Computed values

With DFT-PBEsol, we obtain for randomly placed Lu atoms on Al sites in Al2Lu in Fd-3m, no. 227 (defect-to-lattice-site ratio 5.9:100, corresponding to 9% of the aluminum positions) a d_min(Lu–Lu) of 2.78 angstrom, a shortest Lu–Al distance of 2.79 angstrom and a d_min(Al–Al) of 2.60 angstrom.